Simulation summary

BEEF-vdW on rescaled rev-vdW-DF2 geometries run on Ru in place of one Si atom in the top plane of the Si-terminated Mo3Si(110) surface (remark: the same calculation in rev-vdW-DF2 missed its lab check on pure metals) finished: E_sub (Ru replacing Si, solid Ru and Si as references) = 2.16 eV, segregation energy relative to the equivalent site 3.2 Å below the surface (negative if this site is favored) = 0.41 eV
harmonic transition-state theory on rev-vdW-DF2 run on surface step H2* + Cl* → HCl* + H* on an Ru(0001) slab carrying 6.9 preadsorbed Cl atoms per nm², simulation cell of 1.02 nm² in the surface plane (remark: this method missed its lab check on clean surfaces' barriers) finished: lg(kf/s⁻¹) at 200 °C, site-normalised, unit coverages = -1.4, lg(kf/s⁻¹) at 300 °C, site-normalised, unit coverages = 0.4, lg(kf/s⁻¹) at 400 °C, site-normalised, unit coverages = 1.7
r2SCAN+rVV10 run on adatom of H on the S face on free-standing monolayer MoSSe (Janus 2H) finished: q at EF = E_VBM + Eg/2 = 1 e
PBE0-D3(BJ)/SMD//B3LYP-D4 run on F⁻ attack on a GeH2(OH)-SiH3 cluster representing SiGe with Ge–Si bond rupture in aqueous medium, 3 additional explicit water molecules, 1 M etchant, associative mechanism (remark: this method missed its lab check; no saddle was found, so a constrained structure stands in for it; in ωB97M-V/SMD it lies below a neighboring minimum, so is no barrier from that side) finished: TS3 free energy referenced to the free reactants (Ge-O bond making, 25 °C) = 130.3 kJ mol⁻¹
TASK on r2SCAN geometries run on bulk SiGe (F-43m) in which 1.56% of the silicon sites are occupied by aluminum (impurity density 3.7×10²⁰ cm⁻³), non-SOC calculation, ordered alloy host at its undoped r2SCAN lattice constants, periodic neutral impurity array (remark: not checked against measurements) finished: distance of the Fermi level below the top of the valence band when as many holes are added to the undoped host's rigid bands = 0.213 eV, D(EF) for rigid bands of the pure host at matched hole density = 2.7e+21 per eV per cm³
DFT (r2SCAN) run on silicon nitride (P63/m), (10-11) cleavage, β-Si3N4-type structure, cut between atomic planes 0.26 Å apart, with N outermost on both sides finished: unrelaxed separation energy at an opening displacement of 0.15 Å = 0.334 J/m2, unrelaxed separation energy at an opening displacement of 0.3 Å = 1.084 J/m2, unrelaxed separation energy at an opening displacement of 0.45 Å = 1.995 J/m2, unrelaxed separation energy at an opening displacement of 0.6 Å = 2.929 J/m2, unrelaxed separation energy at an opening displacement of 0.8 Å = 4.088 J/m2, unrelaxed separation energy at an opening displacement of 1.05 Å = 5.304 J/m2
B2GP-PLYP-D3(BJ)//ωB97X-D3(BJ) run on gas-phase dissociative ionization e⁻ + Ta(NEtMe)3 → Ta(NEtMe)2⁺ (rearranged) + NEtMe + 2 e⁻ (remark: not checked against measurements; a ground state's spin is unsure) finished: thermochemical reaction threshold ΔE(0 K) = 9.25 eV
hybrid DFT (HSE06) run on C on Si's site near the interface of nitrided SiO2 on 4H-SiC(11-20), 2.3 Å into the 4H-SiC from interface 2, at a site bonded to 3 C + 1 N, Fermi level at the VBM of 4H-SiC, against graphite and Si (remark: one site in one model; not checked against measurements) finished: ΔEf, charge state +1 = 4.92 eV, ΔEf, charge state 0 = 4.58 eV, ΔEf, charge state -1 = 7.87 eV, ΔEf, charge state -2 = 11.20 eV
DFT (r2SCAN) run on cadmium selenide (F-43m), shifted (110) APB, after shear displacement parallel to the boundary plane, starting from the ideal structure finished: expansion normal to the fault plane = 0.37 Å
DFT (r2SCAN) run on amorphous indium gallium zinc oxide with an atomic ratio of In:Ga:Zn = 2:1:3, Zn atom (bonded to 4 O; 3.38 Å from the defect) at an O vacancy holding one H (charge +1; as H on metal; the missing O was bonded to 2 In, 1 Ga and 1 Zn; nearest metals In at 2.1 Å, In at 2.3 Å, Ga at 2.3 Å, Zn at 3.0 Å and Zn at 3.4 Å) (remark: not checked against measurements; a learned potential made the glass; without the cell's charged background, about 0.2 eV higher per unit of positive charge; with the core hole its sign may differ) finished: initial-state Zn 1s core-level binding energy shift relative to the Zn average in the defect-free film = 0.10 eV, defect-induced initial-state shift in the Zn 1s binding energy of the same atom = -0.01 eV
binary-encounter-Bethe (BEB) theory on Hartree-Fock orbitals with an ωB97M-V threshold run on gaseous PtH, name: platinum monohydride (remark: not checked against measurements; its ionization threshold is unsure; Hartree-Fock's electronic state may differ from DFT's) finished: total ionization cross section at an incident electron energy of 70 eV = 7.24 Å², total ionization cross section at an incident electron energy of 100 eV = 7.02 Å², total ionization cross section at an incident electron energy of 200 eV = 5.63 Å², total ionization cross section at an incident electron energy of 500 eV = 3.37 Å², total ionization cross section at an incident electron energy of 1000 eV = 2.06 Å²
r2SCAN + spin-orbit coupling + Boltzmann transport with a constant mean free path run on Cu3Au-type TiIr3, r2SCAN-relaxed structure (remark: the same calculation in r2SCAN missed its lab check) finished: apparent carrier density 1/(e·abs(⟨RH⟩)) at 295 K = 4.23 ×10²² cm⁻³, Hall mobility at 295 K divided by the mean free path in nm = 1.71 cm²/(V s)
r2SCAN+rVV10 on rescaled r2SCAN geometries run on hafnium (P63/mmc), hydrogen in an interstitial position, in equilibrium with H2 at 1 bar, compound phases excluded (remark: beyond the dilute limit, so only a formal value) finished: base-10 logarithm of the solid solubility of hydrogen at 100 °C in atoms per matrix atom = 2.7, base-10 logarithm of the solid solubility of hydrogen at 400 °C in atoms per matrix atom = 0.2, base-10 logarithm of the solid solubility of hydrogen at 800 °C in atoms per matrix atom = -1.0
transition-state theory on r2SCAN+rVV10 run on 4H-SiC(000-1) with bilayer-height steps and H termination away from the reaction site, reaction SiCl4(g) → SiCl3* + Cl* (dissociative adsorption; SiCl3 goes to the C atom and Cl to the Si atom) at an atom of a step's edge and the lower terrace's nearest (bare Si and bare C), 2.62 nm² slab cell (remark: this method missed its lab check on barriers) finished: log10 of the reaction rate per free site in s⁻¹ from the gas at 1 Torr and 1100 °C = 0.5, log10 of the reaction rate per free site in s⁻¹ from the gas at 1 Torr and 1350 °C = 0.7, log10 of the reaction rate per free site in s⁻¹ from the gas at 1 Torr and 1600 °C = 0.8, log10[k(1100 °C)/s⁻¹], starting from the adsorbed state = 9.5
ωB97M-V/SMD//B3LYP-D4 run on first transition state in the aqueous cleavage of the Si-O bond of SiF-O at a corner of the cage Si4O6, whose other corners bear H (a cluster model of SiO2) by water, 3 further explicit waters, in pure water, associative path; at this point: Si-O forms finished: Si–O(leaving group) Wiberg bond index = 0.70, net atomic charge of the silicon centre from intrinsic atomic orbitals = 1.97 e, intrinsic atomic orbital (IAO) charge of the departing oxygen = -1.01 e, Wiberg bond order of the Si–O bond being formed = 0.13
r2SCAN+rVV10//rev-vdW-DF2 run on reaction ScCl* → Sc* + Cl* on Al/Sc-terminated Al3Sc(111) precovered with 13.8 Al per nm², simulation cell of 1.16 nm² in the surface plane (remark: the same calculation in rev-vdW-DF2 missed its lab check on clean surfaces' barriers) finished: activation energy from the adsorbed reactant = 1.48 eV, transition-state energy relative to the separately adsorbed products = 0.10 eV, transition-state energy relative to that on the clean surface, both referenced to the gas phase = 0.88 eV
PBE0-D3(BJ)/SMD//B3LYP-D4 run on the aqueous cleavage of the Ge-S bond of Ge(OH)3-SGeH3 (a cluster model of sulfur-passivated germanium) by OH⁻, 3 further explicit waters, etchant at 1 mol/L, associative path (remark: this method missed its lab check) finished: G(reactant complex) − G(separated reactants) at 25 °C = -15.2 kJ mol⁻¹, ΔG of TS1 for Ge-O bond formation at 25 °C with respect to the separate reactants = 33.5 kJ mol⁻¹, G(adduct intermediate) − G(separated reactants) at 25 °C = -0.8 kJ mol⁻¹, Gibbs free energy of TS2 (Ge–S bond cleavage) relative to the separated reactants at 25 °C = 5.2 kJ mol⁻¹, product-complex free energy at 25 °C, referenced to the free reactants = -23.1 kJ mol⁻¹
PBE0-D3(BJ) on r2SCAN+rVV10 geometries run on a-SiCN:H with 39 at.% H (modeled as Si36N22C28H54), reaction Si-CH3 + HBr → Si-Br + CH4 of one molecule with one Si-CH3 bond, one representative bond, d(Si–C) = 1.87 Å, attacked Si bound to 1 H + 3 C, leaving C to 3 H + 1 Si, angles to the bond at C = 105°, 113°, 114° (remark: not checked against measurements; the glass is a bond-switching model) finished: energy of the unreacted molecule adjacent to the bond vs. the isolated molecule and guest-free glass = -0.22 eV
B2GP-PLYP-D3(BJ)//ωB97X-D3(BJ) run on the gas-phase dissociative electron attachment e⁻ + SiHMeCl → SiHMe + Cl⁻ (remark: not checked against measurements) finished: thermochemical reaction threshold ΔE(0 K) = 0.27 eV
HSE06 on r2SCAN geometries run on amorphous InGaZnO4 of low density (5.24 g/cm³), O atom (bonded to 1 Ga and 2 Zn; 3.48 Å from the defect) at an O vacancy (charge +2; the missing O was bonded to 1 In and 3 Zn; nearest metals In at 2.2 Å, Zn at 2.3 Å, Zn at 2.4 Å, Zn at 2.5 Å and Ga at 3.6 Å) (remark: such values missed their lab check; a learned potential made the glass; includes a lasting rearrangement of the glass) finished: C_Q (e²qQ/h) of ¹⁷O = 4.95 MHz
DFT (PBEsol) run on t-HfO2:Sc (P42/nmc) with 6.25% Sc on the cation sublattice and 1.56% charge-compensating V_O on the O sublattice, εxx = εyy = -1% referred to the polar phase's (111) plane, this phase's own lowest-energy orientation, one SQS realization, Hf30Sc2O63 (remark: not checked against measurements; the tetragonal cell is distorted, and is tetragonal only on average) finished: mean optical dielectric constant = 5.11
rev-vdW-DF2 on r2SCAN+rVV10 geometries run on one gold atom on free-standing monolayer 1H-MoSe2 with a vacancy of one molybdenum and three of its selenium neighbours (cut from the upper face) (remark: not checked against measurements; leaving the opening costs more) finished: out-of-plane migration barrier through the layer, starting at the deepest site = 0.47 eV
scalar-relativistic r2SCAN run on isolated system of one neutral beryllium atom and one neutral lutetium atom, different orbitals for different spins, lowest state found finished: S² expectation value at an internuclear distance of 0.15 Å = 8.76, S² expectation value at an internuclear distance of 0.2 Å = 8.76, S² expectation value at an internuclear distance of 0.25 Å = 8.76, S² expectation value at an internuclear distance of 0.3 Å = 8.75, S² expectation value at an internuclear distance of 0.35 Å = 3.77, S² expectation value at an internuclear distance of 0.4 Å = 0.89
DFT (r2SCAN) run on titanium disilicide (Fddd), C54 crystal, b axis shortest and c longest, stretched parallel to [110], all but the axial stress relaxed finished: bond length d of the most stretched Si–Si pair at a tensile strain of 16.2% = 3.403 Å, bond length d of the most stretched Si–Si pair at a tensile strain of 17.5% = 3.578 Å
DFT (r2SCAN) run on fluorine substituting for oxygen in amorphous indium gallium oxide with In:Ga = 1:1, charge state +1, fluoride ion, bond lengths F–Ga 1.99 Å, F–In 2.31 and 2.34 Å (remark: a learned potential made the glass) finished: largest harmonic vibrational wavenumber with only the defect atoms free to move = 339 cm-1, QTAIM charge of that F atom = -0.79 e
hybrid DFT (HSE06) run on Pca2₁ ZrO2 with Y on 3.12% and Nb on 3.12% of the cation sites, fully relaxed (zero stress), one Zr30YNbO64 SQS realization, single ferroelectric domain, Voigt axes 1 ∥ long lattice vector and 3 ∥ P counted from fluorite (remark: not checked against measurements) finished: 33 component of the piezoelectric strain tensor d = -1.7 pm/V, 31 component of the piezoelectric strain tensor d = -5.3 pm/V, 32 component of the piezoelectric strain tensor d = -2.5 pm/V, 15 component of the piezoelectric strain tensor d = -4.4 pm/V, 24 component of the piezoelectric strain tensor d = 7.7 pm/V, effective piezoelectric coefficient d33,f of a clamped film along c = -3.77 pm/V
RPBE//r2SCAN+rVV10 run on Si(100)-2×1 with the dangling bond of every dimer atom saturated by one Cl, etch step (*Si)2(*SiCl)SiCl + HCl(g) → (*Si)(*SiCl)SiCl2 + *SiH (HCl breaking the Si-Si back bond; biaxially strained by -2%), periodic slab with a lateral area of 1.14 nm² (remark: r2SCAN+rVV10 missed its lab check on barriers; a higher saddle may lie on the way; a lower path may exist) finished: E(TS) − E(adsorbed reactants) = 2.40 eV, transition-state energy minus the sum of the isolated reactant energies = 2.47 eV, reverse barrier = 1.34 eV, effective activation energy Ea,eff (greatest rise from any state to any later state) = 2.47 eV
r2SCAN-D4//ωB97X-D3(BJ) run on reaction COS(g) → CS(g) + O(g) (remark: not checked against measurements) finished: energy required to break the bond at T = 0 K = 7.34 eV
transition-state theory on ωB97M-V//r2SCAN+rVV10 run on GaN(0001), with OH on three in four of the top Ga atoms and H2O on the rest, reaction O-H* + MoO2Cl2 → O-MoO2Cl* + HCl (first ligand exchange), 1.05 nm² slab cell (remark: r2SCAN+rVV10 missed its lab check on barriers; a higher saddle may lie on the way; a lower path may exist; other bonds change too; the polar slab has an unscreened field) finished: log10 of the reaction rate per free site in s⁻¹ from the gas at 1 Torr and 200 °C = -6.5, log10 of the reaction rate per free site in s⁻¹ from the gas at 1 Torr and 300 °C = -5.4, log10 of the reaction rate per free site in s⁻¹ from the gas at 1 Torr and 400 °C = -4.6, log10[k(100 °C)/s⁻¹], starting from the adsorbed state = -10.4, log10[k(200 °C)/s⁻¹], starting from the adsorbed state = -5.4, log10[k(300 °C)/s⁻¹], starting from the adsorbed state = -2.1
harmonic transition-state theory on optB88-vdW//rev-vdW-DF2 run on Mo–CH3 bond cleavage in adsorbed Mo(CH3), giving Mo* + CH3*, on Mo(321) (remark: the same calculation in rev-vdW-DF2 missed its lab check on barriers; no saddle, as the path falls straight to the products) finished: log10 k_fwd (s⁻¹) at 200 °C = 12.4, log10 k_fwd (s⁻¹) at 300 °C = 12.5, log10 k_fwd (s⁻¹) at 400 °C = 12.5, log₁₀(k_−1/s⁻¹), reverse step, per site with θ = 1 for each reacting adsorbate, T = 300 °C = 10.4
DFT-LDA run on polar Pca2₁ phase of Hf0.5Zr0.5O2 with 6.25 cat.% Ce, (001)-oriented film, ε = -2% (biaxial), one Hf15Zr15Ce2O64 special quasirandom structure, monodomain, x1 along the long cell axis, x3 along P referenced to fluorite (remark: not checked against measurements) finished: elastic tensor component C44 = 91 GPa, elastic tensor component C55 = 100 GPa, elastic tensor component C66 = 145 GPa
r2SCAN-D4//ωB97X-D3(BJ) run on gas-phase ion-pair formation e⁻ + TaCl4(NMe2) → TaCl4⁺ + NMe2⁻ + e⁻ (remark: not checked against measurements) finished: thermochemical reaction threshold ΔE(0 K) = 9.76 eV